{"formula": "Ba3SrNb2O9", "sg": "P63/m", "xc": "a fit to the RPA's screening (on r2SCAN's bands)", "inverse range of the dielectric screening [Å⁻¹]": 1.37}